* Y2V3O9 (P21): r2SCAN+U mean atomic volume 11.4 Å^3/atom
* C18H14O2N4 (C2/c): G0W0 with the Bethe-Salpeter equation (from r2SCAN) calculated optical band gap (G0W0-BSE) 3.73 eV, lowest G₀W₀-BSE excitation energy at Q = 0 3.74 eV, calculated exciton binding energy Eb accounted for in the optical band gap 1.44 eV, binding energy Eb of the lowest singlet exciton (G₀W₀ bands) 1.44 eV
* monoclinic Pd5P (C2/m, no. 12): r²SCAN mass density 10.47 g/cm³, energy above the lowest-energy combination of other phases 26 meV/atom, cohesive energy per atom 4.33 eV/atom, density of states at the Fermi energy 0.46 per eV per atom
* trigonal ScCoCl (P-3m1, no. 164): r2SCAN+rVV10 energy per unit area required to peel a layer from the bulk 14.6 meV/Å², single-layer E_vac − E_VBM (E_vac − EF for a metal) 4.54 eV, net magnetic moment per unit area of a freestanding monolayer 18.1 μB per nm², calculated Eg(monolayer) − Eg(bulk) 0.00 eV, vacuum potential step across an isolated monolayer 0.00 eV
* hexagonal Ni2LaH6 (P6/mmm, no. 191): r²SCAN shear modulus G 60 GPa, elastic modulus (E) 150 GPa
* Mg2CoH5 (P4/nmm), (101) surface, no spin: r²SCAN VBM depth below vacuum 3.16 eV
* orthorhombic Ni2Th4C5 (Pmmm, no. 47): r²SCAN magnetic moment per atom 0.00 μB/atom
* C14 WBe2 (P63/mmc): r²SCAN magnetic moment per atom 0.00 μB/atom
* tetragonal In2BeTe4 (I-4, no. 82): derived from the RPA on the volume (on r2SCAN's orbitals) RPA mass density 5.67 g/cm³
* orthorhombic CdNH2I (Pmma, no. 51): AFQMC on cohesion (against r2SCAN+rVV10) AFQMC correction to the cohesive energy -0.06 eV/atom
* tetragonal Al8Fe4Lu (I4/mmm, no. 139): PBEsol+DMFT at 600 K with a fixed double counting, paramagnetic DMFT gap in the paramagnetic phase 0.0 eV, DFT+DMFT mass enhancement factor 2.60, electronic specific heat coefficient γ per formula unit from dynamical mean-field theory 135.4 mJ/(mol K²), largest DMFT instantaneous on-site magnetic moment (z component) 1.92 μ_B, long-time local moment from DMFT 0.99 μ_B
* monoclinic AlSb2S4Br (C2/m, no. 12): r2SCAN+rVV10 magnetic moment per atom 0.00 μB/atom